Computed values

We ran r2SCAN on Ag3CrO4Cl (P4/nmm) and found that its hole effective mass in the ab plane is 11 m_0 and its effective mass of holes in the c direction is 0.54 m_0.

When CH3NH3SnCl3 (Pm) is calculated with r2SCAN+rVV10, the hole effective mass along b is 0.38 m_0, the effective mass of holes at 2° to the bc-plane normal is 0.43 m_0 and the hole eff. mass (2° from c) is 1.3 m_0.

We ran r2SCAN+rVV10 on NaTlZnCl4 (P21/m) and found that its effective mass of holes in the c direction is 0.67 m_0, its hole effective mass perpendicular to the bc plane is 1.7 m_0 and its hole effective mass along b is 2.5 m_0.

We ran r2SCAN+rVV10 on Ba2AgP (R3m) and found that its hole effective mass in the ab plane is 1.7 m_0 and its effective mass of holes in the c direction is 1.7 m_0.

When CsBeH3 (C2/m) is calculated with r2SCAN, the hole effective mass along b is 1.4 m_0, the hole eff. mass (22° from ab-plane normal) is 2.1 m_0 and the hole effective mass at 4° from [10−1] is 3.6 m_0.

When BaRhAsO6 (P312) is calculated with r2SCAN, the hole effective mass in the ab plane is 5.6 m_0 and the effective mass of holes in the c direction is 6.5 m_0.

We ran r2SCAN on LiC4PN4F2 (Pbcm) and found that its hole effective mass along b is 6.4 m_0 and its effective mass of holes in the c direction is 31 m_0.

When Cd3In2Se3S3 (R3) is calculated with r2SCAN+rVV10, the hole effective mass in the ab plane is 1.0 m_0 and the effective mass of holes in the c direction is 3.1 m_0.

We ran r2SCAN+U on La3VO6 (Cmc21) and found that its effective mass of holes in the c direction is 12 m_0, its hole effective mass along b is 16 m_0 and its hole mass along the a-axis is 17 m_0.

We ran r2SCAN on Pm5Re2O12 (C2/m) and found that its effective hole mass along a direction 6° from the a axis is 2.4 m_0, its hole effective mass along b is 7.8 m_0 and its hole eff. mass (6° from ab-plane normal) is 17 m_0.

We ran r2SCAN on Fr3LaSb2O6 (P-3m1) and found that its hole effective mass in the ab plane is 2.2 m_0 and its effective mass of holes in the c direction is 1.1 m_0.

We ran r2SCAN on LaVSe3 (Pnma) and found that its hole effective mass along b is 0.44 m_0, its hole mass along the a-axis is 0.48 m_0 and its effective mass of holes in the c direction is 1.3 m_0.

We ran r2SCAN+rVV10 on HgMnGa4Se8 (C2) and found that its hole effective mass along b is 1.9 m_0, its hole effective mass at 22° from [10−1] is 2.2 m_0 and its hole effective mass at 22° from [101] is 2.7 m_0.

When Rb6ZnS4 (P63mc) is calculated with r2SCAN+rVV10, the hole effective mass in the ab plane is 15 m_0 and the effective mass of holes in the c direction is 3.6 m_0.

We ran r2SCAN on K4ScPu3O8 (R-3m) and found that its hole effective mass in the ab plane is 20 m_0 and its effective mass of holes in the c direction is 18 m_0.

When NpSnBr5 (P21/m) is calculated with r2SCAN+rVV10, the hole effective mass along b is 3.0 m_0.

When RbLuP2S6 (P-1) is calculated with r2SCAN, the hole effective mass at 15° from [10−1] is 1.5 m_0, the effective mass of holes at 23° to the bc-plane normal is 1.7 m_0 and the hole effective mass at 10° from the b axis is 7.9 m_0.

We ran r2SCAN+rVV10 on Sr2O(OH)2 (P-3m1) and found that its hole effective mass in the ab plane is 3.6 m_0 and its effective mass of holes in the c direction is 47 m_0.

When RhF3 (Cmc21) is calculated with r2SCAN, the hole mass along the a-axis is 2.4 m_0, the effective mass of holes in the c direction is 7.4 m_0 and the hole effective mass along b is 12 m_0.

When BaBiCuSe3 (P21/m) is calculated with r2SCAN+rVV10, the hole effective mass along b is 0.49 m_0 and the hole effective mass at 14° from [10−1] is 34 m_0.

We ran r2SCAN+rVV10 on TaTe4I (P-1) and found that its hole effective mass at 7° from [011] is 0.37 m_0, its effective mass of holes at 20° to the bc-plane normal is 1.2 m_0 and its hole effective mass at 10° from [1−11] is 1.5 m_0.

When Li3PaO4 (I4/mmm) is calculated with r2SCAN, the hole effective mass in the ab plane is 3.5 m_0 and the effective mass of holes in the c direction is 0.92 m_0.

When KH5 (Imm2) is calculated with r2SCAN, the effective mass of holes in the c direction is 0.86 m_0, the hole mass along the a-axis is 1.1 m_0 and the hole effective mass along b is 3.8 m_0.

We ran r2SCAN+U on SrCoF4 (P21) and found that its hole mass along the a-axis is 38 m_0.

We ran r2SCAN on CuSeO4 (P21/m) and found that its hole eff. mass (12° from ab-plane normal) is 2.4 m_0, its hole effective mass along b is 3.3 m_0 and its effective hole mass along a direction 12° from the a axis is 6.5 m_0.

When Mg3(PO4)2-III is calculated with r2SCAN, the hole effective mass at 6° from [10−1] is 17 m_0 and the mh* (10° from b*) is 34 m_0.

We ran r2SCAN+rVV10 on C8H8CoN4O2S2 (P21/c) and found that its hole mass along the a-axis is 1.3 m_0 and its hole effective mass along b is 19 m_0.

When Li2Pb3HfS6 (C2/m) is calculated with r2SCAN, the hole effective mass at 2° from [101] is 0.22 m_0, the hole effective mass at 3° from [10−1] is 0.40 m_0 and the hole effective mass along b is 0.42 m_0.

When Fr4Pd(PO4)2 (P-1) is calculated with r2SCAN, the hole effective mass at 4° from the b axis is 19 m_0.

We ran r2SCAN+rVV10 on C16H24Mn3N22O10 (P-1) and found that its hole mass along the a-axis is 17 m_0.

We ran r2SCAN on BaLa2ZnO5 (I4/mcm) and found that its hole effective mass in the ab plane is 1.5 m_0 and its effective mass of holes in the c direction is 1.4 m_0.

When Li6Rh2O7 (P-1) is calculated with r2SCAN, the effective mass of holes at 14° to the bc-plane normal is 1.9 m_0, the hole eff. mass (13° from ab-plane normal) is 2.6 m_0 and the hole effective mass at 17° from the b axis is 5.2 m_0.